La2Cu2Au3 (C2/m) by SG4 → density of states within about 0.2 eV of the Fermi level 0.609 states/eV per atom